Calculated properties

## AlN (aluminum nitride), Zn–H defect pair (Zn(Al)–H(i)), charge -1, spin 1/2, about Cs symmetry, nucleus: N with 3 Al at 1.84 to 1.88 Å, 1 Zn at 2.04 Å and 1 H at 2.07 Å, 2.07 Å from the atom with the most spin, mean of 2 alike
hybrid DFT (HSE06) results
remark: this charge is never the stable one; the sign means little, as η is near 1
quadrupole coupling eQVzz/h of ¹⁴N: 0.41 MHz
field-gradient asymmetry η: 0.95

## GaN (gallium nitride), In–Li defect pair (In(Ga)–Li(Ga)), charge 0, spin 1, about C1 symmetry, nucleus: N with 3 Ga at 1.94 to 1.96 Å and 1 Li at 2.26 Å, with the most spin
r²SCAN on HSE06 geometries results
quadrupole coupling eQVzz/h of ¹⁴N: 3.10 MHz
net spin on the atom (in its Voronoi cell): 0.631 electrons